Calculated properties

| formula | space group | case | method | result |
|---|---|---|---|---|
| alpha-MgAgSb | - | temperature: 300 | Boltzmann equation in r²SCAN | mode-averaged phonon linewidth normalized by frequency at 300 K with the r2SCAN meta-GGA 8.1 % |
| LiCN | Pnma | - | HSE06 hybrid DFT | calculated smallest direct band-gap energy Eg,dir 7.32 eV |